Simulation summary

## Ba2Ag4Ga3Al in C222, neutral Ag vacancy (site 1 of 3), 30-atom cell
HSE06 results
near-Fermi-level density of states (DOS, window half-width ≈ 0.4 eV): 0.500 states/eV per atom

## NiZrGeAs(100) surface in P4/nmm, #129, 5.6 Å thin film
r2SCAN results
calculated band-gap energy: 0.00 eV

## CaRh$_{2}$GaGe(100) surface in I4mm, #107, 10.4 Å thin film
r²SCAN+SOC results
remark: doubtful: it includes the strain energy of another functional's geometry
surface energy: 1.59 J/m^2

## Zr$_{3}$TaN$_{2}$(010) surface in Cmcm, #63, 11.0 Å thin film
r²SCAN+D3(BJ)-ATM results
surface energy: 2.53 J/m^2

## SrCa$_{2}$Ir(001) surface in Cmcm, #63, 4.6 Å thin film
PBEsol results
surface energy: 0.56 J/m^2

## Ca$_{2}$Cu$_{4}$GeAs$_{3}$ in C222, #21, $\mathrm{P_{As}}$ defect (4-fold site), 1 in every 9 substituted
PET-OMat-S (machine-learned potential) results
ΔE$_{sub}$: -0.03 eV

## Au$_{2}$Cu$_{3}$InSn$_{6}$(10$\bar{1}$0) surface in P$\bar{3}$m1, #164, 3.7 Å thin film
HSE06 results
remark: doubtful: it includes the strain energy of another functional's geometry
surface energy: 0.51 J/m^2

## MgPt9Al2 in P4/mmm, neutral Al vacancy, 48-atom cell, from the pure elements
r²SCAN+SOC results
remark: doubtful: it includes the strain energy of another functional's geometry
formation energy: 3.57 eV